DFT results

Within r²SCAN, an O vacancy near the interface of SiO2 on the polar faces of GaN (1.2 Å into the amorphous SiO2 from interface 1, the Ga face, (0001), of GaN against SiO2, total charge 0, reaction: the O vacancy + H2 → 2 H on its cations) (remark: one path at one site in one model; not checked against measurements) is found to have a reaction energy (final less initial state) of -0.88 eV.

a Si dangling bond (backed by three Si) near the interface of HfSiO4 on Si(001) (0.5 Å into the Si from interface 2, the lower (001) face of Si against HfSiO4, total charge 0, reaction: Si• + HCl → Si-Cl + H) was studied in r2SCAN+rVV10 (remark: one path at one site in one model; the released atom ends up bonded, not free; not checked against measurements), where its reaction energy (final less initial state) equals -1.30 eV.

Within r²SCAN, a regular Si-O bond near the interface of SiO2 on Si0.75Ge0.25(001) strained to Si (0.8 Å into the amorphous SiO2 from interface 1, total charge 0, reaction: among the atoms of Si-O + HCl, a step that breaks Cl-H and forms Si-Cl and O-H) (remark: one path at one site in one model; not checked against measurements) is found to have a reaction energy (final less initial state) of 1.24 eV.

the Ga2In≡As• dangling-bond center near the Al$_2$O$_3$/In$_{0.5}$Ga$_{0.5}$As(110) interface (1.0 Å into the In0.5Ga0.5As from interface 1, the upper (110) face of In0.5Ga0.5As against Al2O3, total charge 0, reaction: As• + H2O → As-OH + H) was studied in HISS (remark: one path at one site in one model; the released atom ends up bonded, not free; an end point may not be fully relaxed; the path dips below its start; not checked against measurements), where its reaction energy (final less initial state) equals 1.26 eV.